{"compound": "orthorhombic SnSeS(110) surface", "space_group": "Imma", "system": "10.8 Å slab", "method": "DFT (LDA)", "ionization energy [eV]": 6.0}
{"compound": "hexagonal iron palladium", "space_group": "P-6m2", "method": "MEAM (force field)", "lowest optical phonon at the zone centre (negative if imaginary) [cm⁻¹]": 102.7}